DFT results

crystal & space group & system & method & remark & result \\
\hline
monoclinic hafnium oxide & P2$_{1}$/c & F-for-O substitution paired with an Y-for-Hf substitution (F$_{\mathrm{O}}$–Y$_{\mathrm{Hf}}$), charge +1, spin 1/2, on the O site with 3 Hf at a mean 2.08 Å, about C1 symmetry, nucleus: O with 3 Hf at 2.04 to 2.16 Å, 2.83 Å from the atom with the most spin & HSE06 & - & ¹⁷O HFC principal value A$_{ii}$ (lowest in magnitude) 0.23 MHz; ¹⁷O A-tensor eigenvalue of intermediate magnitude 0.51 MHz; ¹⁷O HFC principal value A$_{ii}$ (greatest in magnitude) -19.8 MHz; core-polarisation term of the isotropic ¹⁷O HFCC 5.57 MHz \\
α-cristobalite SiO2(101) with 4.9 single silanols per nm² & - & gain peak (mostly the C-C stretch of CH3 bonded to C; the higher in wavenumber of 2 such) in the infrared difference spectrum (after less before, reacting groups only, field normal to the surface, 20 cm-1 line width) of the step O-H* + Hf(NEt2)4 → O-Hf(NEt2)3* + HNEt2, 1.6 nm² cell & r²SCAN+rVV10 & such values missed their lab check in r2SCAN+rVV10; the product may have lower forms & ω$_{harm}$ 1064 cm-1 \\